ZnTe in F-43m, interstitial H, charge -1, C2v symmetry
functional: r2SCAN
mean distance from H to 2 Zn neighbours (for the defect's H, 64-site cell, one k-point): 1.721 Å
net spin moment: 0 μB